First-principles data

RhIr (space group P4/mmm) | optB86b-vdW | mean atomic volume: 14.0 Å3/atom
As$_3$S$_3$O$_2$ (space group I4/mmm) | MACE-MPA-0+D3(BJ) (machine-learned potential) | lowest ω$_{opt}$(Γ) (< 0 if imaginary): -147.7 cm⁻¹
YHf2N3 (space group P-3m1), +1% uniaxial strain along [0001] | HSE06 hybrid DFT | lowest ω$_{opt}$(Γ) (< 0 if imaginary): 101.9 cm⁻¹
Ruddlesden-Popper dibarium stannate (space group I4/mmm) | DFT-LDA | theoretical energy gap: 2.64 eV
ScInS3 (space group Cmc21) | DFT-LDA | theoretical energy gap: 1.44 eV
Ga$_2$AgSc (space group P4/mmm) | r2SCAN meta-GGA | density of states within about 0.2 eV of the Fermi energy: 0.460 states/eV per atom | mean Fermi velocity ⟨v$_F$⟩: 7.003 10⁵ m/s
In$_3$PtLa (space group I4mm) | optB88-vdW | formation energy from the elements: -0.57 eV/atom
tetragonal lead(II) titanate (space group P4mm), ε_[110] = +1.5%, uniaxial | SevenNet-l3i5+D3(BJ) (machine-learned potential) | strain-induced change in total energy: 1.371 meV/atom | axial stress under uniaxial loading (tensile positive): 2.359 GPa
Ta4Mn (space group I4/m) | PET-OMat-S (machine-learned potential) | lowest ω$_{opt}$(Γ) (< 0 if imaginary): 110.0 cm⁻¹
PdCaSr$_2$Ba (space group P4/mmm) | r2SCAN meta-GGA | a-axis lattice constant: 6.115 Å | lattice parameter c: 5.866 Å | density ρ: 3.475 g/cm3 | mean nearest-neighbour distance: 3.244 Å
TaAlSe$_4$ (space group P2/c) | DFT (PBEsol) | density of states within about 0.4 eV of the Fermi energy: 0.262 states/eV per atom | Voigt–Reuss–Hill shear modulus: 37.00 GPa | isotropic Young's modulus in the Voigt–Reuss–Hill (VRH) scheme: 93.77 GPa | Voigt-Reuss-Hill Poisson ratio ν$_{VRH}$: 0.267 | polycrystalline longitudinal elastic wave velocity v$_l$: 4.166 km/s | transverse elastic wave velocity in the polycrystal: 2.348 km/s
Zn$_2$Hg$_2$PbSe$_5$ (space group I-4m2) | r2SCAN meta-GGA | mean atomic volume: 28.3 Å3/atom